## Tl$_2$Mn(H$_2$P$_2$O$_7$)$_2$·2H$_2$O (P-1)
r2SCAN+U results
modulus of the Mn atomic spin moment with SO coupling: 4.28 μB
net spin magnetic moment including spin–orbit interaction: 5.00 μB per formula unit

## TiP3O9 (Cc)
r2SCAN+U results
N$_v$ at 300 K: 1e+21 cm^-3
ΔE to next VB (same spin): 0.00 eV
energy spacing ΔE between the α- and β-spin valence-band tops: 2.88 eV

## ZrCoRuIn (F-43m)
DFT-r2SCAN results
mean atomic volume: 16.2 A^3/atom

## NaOsO$_4$ (I4$_1$/a)
DFT-r2SCAN results
T$_N$: 65 K
MFA critical temperature T$_c$: 102 K
asymptotic Curie temperature: -101 K
bandwidth of spin-wave excitations: 71 meV
spin-wave velocity v$_{sw}$ (maximum): 32 km/s
slowest magnon speed: 17 km/s

## TlZnVF$_6$ (Imma)
DFT-HSE06 results
calculated VBM–CBM gap: 3.68 eV

## RhIr (C2/m)
DFT-r2SCAN results
mean atoms-in-molecules (AIM) charge on Rh: 0.08 e
mean atoms-in-molecules (AIM) charge on Ir: -0.08 e

## MgNi4P3 (P4/mmm)
DFT-r2SCAN results
interband ε$_2$ at 3 eV: 14
interband ε$_2$ at 5 eV: 8.1

## Sr$_3$RuC$_4$ (C2/m)
DFT-HSE06 results
calculated VBM–CBM gap: 0.00 eV

## Ti6CN (P-31c)
DFT-r2SCAN results
real part of the dielectric constant at a wavelength of 633 nm: -0.98
imaginary permittivity ε″ at 633 nm: 22

## NbRh3In2 (P4/mmm)
DFT-r2SCAN results
ω$_p$: 4.75 eV
rms Fermi velocity ⟨v_F²⟩^(1/2): 5.28 ×10⁵ m/s
ρ$_{0λ}$ product: 12.9 ×10⁻¹⁶ Ω m²
minimum plasma frequency: 4.48 eV
ħω_p (max): 5.23 eV
ρλ product along the best axis: 12.9 ×10⁻¹⁶ Ω m²

## Sn$_2$P (Cmcm)
DFT-r2SCAN results
N(E$_F$): 0.31 per eV per atom

## NaYbCu$_2$F$_8$ (I422)
r2SCAN shifted to the HSE06 gap results
direct absorption edge (α = 1 μm⁻¹): 5.50 eV
calculated offset of the absorption onset above the band gap: 0.27 eV
direct absorption edge (α = 10 μm⁻¹): 5.52 eV
direct optical absorption coefficient α at λ = 589 nm: 0.00 per μm
ideal solar cell efficiency η (thickness L = 0.5 μm, direct absorption): 0.0 %

## Rb2UNp2Te6 (C2/m)
r2SCAN+rVV10 results
mean atomic volume: 41.0 A^3/atom

## Sr$_2$FeO$_3$F (P4/nmm)
DFT-HSE06 results
calculated VBM–CBM gap: 3.84 eV

## Y$_2$Ru$_3$Ga (R-3m)
DFT-r2SCAN results
partial DOS of Y 4d states at E$_F$ per eV and Y atom: 0.41
partial DOS of Ru 4d states at E$_F$ per eV and Ru atom: 0.65
partial DOS of Ga 4s states at E$_F$ per eV and Ga atom: 0.051
partial DOS of Ga 4p states at E$_F$ per eV and Ga atom: 0.28

## Ca2AgZn2 (C2/c)
DFT-r2SCAN results
elastic constant C$_{11}$: 67.0 GPa
elastic constant C$_{12}$: 23.4 GPa
elastic constant C$_{13}$: 46.6 GPa
elastic constant C$_{22}$: 64.9 GPa
elastic constant C$_{23}$: 35.2 GPa
elastic constant C$_{33}$: 62.3 GPa